Simulation summary

formula  case  method  remark  apparent barrier (transition state vs. separated reactants) [eV]  energy barrier with respect to the adsorbed state [eV]
bare W(110) surface  reaction [C4H9S]* + Si(OH)(OtBu)3 → OH* + [C4H9S]Si(OtBu)3 (Si(OH)(OtBu)3 = tris(tert-butoxy)(hydroxy)silane) at a full inhibitor layer of butanethiol (bound by BuSH → C4H9S* + ½ H2; 6.1 per nm²), less one molecule per cell,, simulation cell cross-section 1.48 nm²  rev-vdW-DF2//r2SCAN+rVV10  not checked against measurements; a surface atom is drawn up, over an unknown barrier; an inhibitor lifts off the surface, over an unknown barrier; from a constrained structure, not a true saddle; the reference layer relaxed to a lower form  8.66  9.32